{"formula": "SnGeBiSb3Te8", "sg": "Cm, monoclinic", "xc": "PBE+D3(BJ)", "Bi–neighbour distance averaged over the 6 closest atoms [Å]": 3.124, "Sb–neighbour distance averaged over the 6 closest atoms [Å]": 3.092}